First-principles data

| compound | case | theory | number of gauche bonds in the tails [per cell] | mean number of bonds to the surface [per molecule] | mean bond length from the molecule's O to the surface's Cu [Å] |
|---|---|---|---|---|---|
| bare Cu(100) surface | ordered monolayer of the sulfonic acid C10H5F17O3S (R-SO3H → RSO3* + ½ H2, R = 1H,1H,2H,2H-perfluorodecyl), 1-molecule cell, 3.16 molecules/nm² | rev-vdW-DF2 | 0 | 4 | 2.21 |